DFT results

Within DFT-r2SCAN, O-vacancy defect near the interface of an amorphous Al2O3 film on amorphous SiO2 (interface 1, depth 1.7 Å into a-SiO2, 2 silicon neighbors) (remark: one site in one model; shallow levels aren't counted) is found to have an equilibrium charge state for E_F = E_VBM of a-Al2O3 of 2 e and a q at E_F = E_CBM of amorphous Al2O3 of 0.00 e.